Calculated properties

| crystal | method | remark | result |
|---|---|---|---|
| GaZr on amorphous Al2O3 | r2SCAN with HSE06 band edges | a learned potential made the glass; doubtful | Schottky barrier Φ_p 4.57 eV |
| ML BiOCl supported on Pt (111) | r2SCAN+rVV10 with HSE06 band edges | this method failed a lab check: a barrier's change between two contacts, against spectra | Schottky barrier Φ_p 2.98 eV |
| orthorhombic Bi2Al4O9 (001) covered by W (110) (Im-3m), lattice match 2 | r2SCAN+rVV10 | - | closest atomic contact across the interface 1.94 Å; interface dipole (ID) 1.63 eV |
| orthorhombic CsPbBr3 (010) deposited on cubic ZrOS (100) | r2SCAN+rVV10 with HSE06 band edges | - | valence band offset of CsPbBr3 with respect to ZrOS 1.04 eV; conduction band offset of CsPbBr3 with respect to ZrOS -0.773 eV |